[HSE06] 6.25 cat.% Al + 6.25 cat.% Y co-doped tetragonal Hf0.5Zr0.5O2 (P42/nmc) with compensating O vacancies on 3.12% of O sites, stress-free, one quasi-random Hf14Zr14Al2Y2O62 cell (remark: not checked against measurements; the tetragonal cell is distorted, and is tetragonal only on average): shortest edge of the pseudocubic cell = 5.095 Å, middle edge of the pseudocubic cell = 5.102 Å, longest edge of the pseudocubic cell = 5.152 Å
[r²SCAN] a-In–Ga–Zn–O with cation ratio In:Ga:Zn = 1:1:4, Zn atom (bonded to 4 O; 3.59 Å from the defect) at an O vacancy (charge +2; the missing O was bonded to 1 In, 1 Ga and 1 Zn; nearest metals In at 2.3 Å, Zn at 2.5 Å, Ga at 2.7 Å, In at 3.4 Å and In at 3.5 Å) (remark: such values missed their lab check; a learned potential made the glass): quadrupole coupling C_Q of ⁶⁷Zn = 24.8 MHz, field-gradient asymmetry η = 0.42
[r2SCAN+rVV10] Y_W in free-standing monolayer 2H-WS2 (remark: a lower bound, as the guest's own compounds aren't counted; not checked against measurements): formation energy when neutral (W-rich, with Y from hcp Y) = 0.68 eV, formation energy when neutral (S-rich, with Y from hcp Y) = -1.87 eV
[CCSD(T)//ωB97X-D3(BJ)] the gas-phase dissociative ionization e⁻ + AlBrI2 → AlI2 + Br⁺ + 2 e⁻ (remark: not checked against measurements): thermochemical threshold energy at 0 K = 15.79 eV
[B2GP-PLYP-D3(BJ)//ωB97X-D3(BJ)] C2F⁻ formation from C3F3 by gas-phase DEA with loss of neutral CF2, parent molecule: trifluoropropargyl radical (remark: not checked against measurements): thermochemical threshold energy at 0 K = 0.89 eV
[PBE0-D3(BJ)//ωB97X-D3(BJ)] CHCl2 + Br⁺ + 2e⁻ channel in the electron ionization of gas-phase CHCl2Br: thermochemical threshold energy at 0 K = 14.17 eV
[TASK] MoP (molybdenum phosphide) [P-6m2] (remark: not checked against measurements): ballistic conductance per area (across the (0001) plane) = 0.737 ×10¹⁵ S/m², ballistic conductance per area (across the (10-10) plane) = 0.592 ×10¹⁵ S/m², ballistic conductance per area (across the (11-20) plane) = 0.599 ×10¹⁵ S/m², ballistic conductance per area (across the (10-11) plane) = 0.683 ×10¹⁵ S/m², ballistic conductance per area (mean over all planes) = 0.657 ×10¹⁵ S/m²
[RPBE//r2SCAN+rVV10] Cl-doped monolayer MoS2, Cl substituting for S at 8.6 nm⁻², removal of one surface atom as SCl2(g), 1.40 nm² cell (remark: not checked against measurements; a rebuilt layer, which a real surface needn't reach; an upper bound; its electronic state is in doubt): removal energy (at the easiest site found, with any ligands taken from the surface) = 5.19 eV
[HSE06] beta-Si3N4 [P63/m], Zn on Si's site, charge -1, spin 1/2, about Cs symmetry, nucleus: Si with 4 N at 1.65 to 1.77 Å, 3.5 Å from the atom with the most spin, mean of 2 alike: net spin on the atom (in its Voronoi cell) = 0.000 electrons, net p spin on the atom (in its PAW sphere) = -0.001 electrons, net d spin on the atom (in its PAW sphere) = 0.001 electrons
[transition-state theory on rev-vdW-DF2//r2SCAN+rVV10] OH-terminated amorphous Al2O3 (7.2 OH nm⁻²), reaction [C5H7O2]* + Mo(MeCp)(CO)2(NO) → [C5H7O2]Mo(MeCp)(CO)(NO)* + CO (Mo(MeCp)(CO)2(NO) = dicarbonyl(methylcyclopentadienyl)(nitrosyl)molybdenum) at a full inhibitor layer of acetylacetone (enol) (bound by Hacac + OH* → C5H7O2* + H2O; 3.6 per nm²), less one molecule per cell,, 1.11 nm² cell, gas at 10 Pa (remark: not checked against measurements; an unconfirmed saddle; one patch of a glass that a learned potential made; the slab has a lower form; with estimated vibrations): log10 of the rate constant of the reaction from the adsorbed state in s⁻¹ (250 °C) = -14.3
[r2SCAN+rVV10] (2×1) reconstruction of clean Si(001), gain peak (mostly the Si-H stretch of SiH bonded to three Si) in the infrared difference spectrum (after less before, reacting groups only, field normal to the surface, 20 cm-1 line width) of the step BH3(g) → BH2* + H* (at neighbouring atoms of two dimers in one row (bare Si and bare Ge)), 2.4 nm² cell (remark: the product may have lower forms): harmonic wavenumber = 2159 cm-1
[r2SCAN+rVV10] a free-standing (101) film of 8 cation layers cut from polar orthorhombic (Pca21) Hf0.5Zr0.5O2, polar axis c, Hf and Zr in alternate planes, with 1 × (O replaced by N on the positive face and H⁺ added on the negative face) per 37 Å² cell (remark: not checked against measurements): surface stress along the cell's 5.04 Å edge (positive if tensile) = -0.21 N/m, surface stress perpendicular to the cell's 5.04 Å edge (positive if tensile) = 3.79 N/m, magnitude of the shear surface stress along the cell's 5.04 Å edge = 0.51 N/m
[transition-state theory on r2SCAN+rVV10 (no better than guessing on published processes)] bare Ru(0001) against SiOCH (modelled by methylated amorphous SiO2 with 2.8 Si-CH3 and 1.4 OH per nm²), initial uptake of dicarbonyl(cyclopentadienyl)(ethyl)ruthenium after the inhibitor acetic acid (100 Pa; a layer with a one-molecule gap in each cell wherever it stays, which leaves SiOCH with none), precursor at 10 Pa (remark: this method missed its lab check on sticking probabilities; first steps on ideal surfaces, not a film's selectivity; one patch of a glass that a learned potential made; the slab may have a lower form; this approach missed its lab check on selectivity; uptake on Ru(0001) is rough): log10 of the uptake rate on Ru(0001) over that on SiOCH (150 °C) = 1.4, log10 of the uptake rate on Ru(0001) over that on SiOCH (250 °C) = -0.1, log10 of the uptake rate on Ru(0001) over that on SiOCH (350 °C) = -1.0
[optB88-vdW//rev-vdW-DF2] reaction AlH3(N(CH3)3)* → AlH2(N(CH3)3)* + H* on Al-terminated RuAl(100) precovered with 1.9 tmm per nm², 1.07 nm² cell, tmm: trimethylenemethane (remark: the same calculation in rev-vdW-DF2 missed its lab check on clean surfaces' barriers): activation barrier from the adsorbed reactant = 0.95 eV, energy of the transition state relative to the gas-phase reactant = -1.21 eV, energy of the transition state less that on the clean surface, both relative to the gas = 0.00 eV
[rev-vdW-DF2] acetylacetonate adsorbates on molybdenum (111), 1.55 nm² cell, acac: acetylacetonate (remark: a forced packing, past saturation): work function (4.5 per nm²) = 3.63 eV, mean Bader charge per adsorbate (4.5 per nm²) = -1.08 e
[HSE06 (partly with r2SCAN force constants) + T-matrix and Boltzmann transport] 4H-SiC [P63mc], interstitial O, 4H polytype, charge -2, no free-carrier scattering, averaged over directions (remark: the same calculation in r2SCAN missed its lab check on dopants that give free carriers; the defect's scattering is probably a little low): threshold defect concentration (lowering the lattice thermal conductivity at 300 K by 10%) = 1.2e+19 cm⁻³, threshold defect concentration (lowering the lattice thermal conductivity at 300 K by 50%) = 1.9e+20 cm⁻³